C2H4 on bare beta-Ga2O3(010) (non-dissociative adsorption, θ = 0.73 nm⁻²) was studied in ωB97M-V//r2SCAN+rVV10 (remark: the surface is metastable, as it has a lower form; a bond of the surface opens), where its energy of adsorption, negative when adsorption is favorable equals -1.97 eV.